Formula; System; Functional; Remark; Quadrupole coupling C_Q of ¹⁷O [MHz]
underdense amorphous InGaZnO4 of density 5.53 g/cm³; O atom (bonded to 3 Ga at 1.82 to 2.10 Å), pristine, quenched model 1; r2SCAN with semicore states; "such values missed their lab check; a learned potential made the glass"; 5.26